{"compound": "A15 Mo3Si", "method": "PBEsol+DMFT", "max. long-lived d moment (PM state) [μB]": 0.045, "largest equal-time local magnetic moment of any d shell [μB]": 1.736, "mass enhancement m*/m": 1.089}
{"compound": "Ti2HfScSb2", "space_group": "#107", "method": "PBEsol+DMFT", "max. long-lived d moment (PM state) [μB]": 0.351, "largest equal-time local magnetic moment of any d shell [μB]": 1.693, "mass enhancement m*/m": 1.281}